1. Ti4C2SbP (P-6m2): HSE12s density of states within about 0.4 eV of the Fermi level 0.394 states/eV per atom
2. ZrRuAu2 (P4/mmm): MVS (remark: doubtful) density of states within about 0.4 eV of the Fermi level 0.258 states/eV per atom
3. Sr3YPt8 (Cm): OFR2 density of states within about 0.4 eV of the Fermi level 0.594 states/eV per atom
4. A15 Mo3Ir, Ir-site Fe, 1-in-8 replacement: DFT-PBEsol density of states within about 0.4 eV of the Fermi level 1.034 states/eV per atom, spin polarisation near the Fermi level 0.63 %, net spin moment of the cell 2.966 μB, largest spin moment on one atom 2.162 μB
5. Zr7TaC4N4 (Pm): optPBE-vdW density of states within about 0.4 eV of the Fermi level 0.318 states/eV per atom
6. K2NbRuO6 (Fm-3m), neutral C interstitial, 30-atom cell: r²SCAN+rVV10 density of states within about 0.4 eV of the Fermi level 0.430 states/eV per atom
7. ZrTa3C4 (Pmmm), neutral vacant Ta site (site 2 of 2), 32 atoms/cell: DFT (r2SCAN) density of states within about 0.4 eV of the Fermi level 0.238 states/eV per atom
8. CaYPd5Ge2 (P4/mmm), Ge-site As, 1-in-8 replacement: hybrid DFT (HSE06) density of states within about 0.4 eV of the Fermi level 0.361 states/eV per atom
9. YSc4 (C2/m), neutral Sc-on-Y antisite defect, 30 atoms/cell: vdW-DF2 density of states within about 0.4 eV of the Fermi level 1.897 states/eV per atom
10. CaMgLa2 (P4/mmm): DFT (LDA) density of states within about 0.4 eV of the Fermi level 1.348 states/eV per atom
11. PtNi3Si5 (P3m1), neutral Ni vacancy (next to 4 Si), 36-atom cell: DFT-PBEsol density of states within about 0.4 eV of the Fermi level 0.289 states/eV per atom
12. BaCaMg (C2/m), Ca-site La, 1-in-12 replacement: r²SCAN+D3(BJ)+SOC density of states within about 0.4 eV of the Fermi level 1.199 states/eV per atom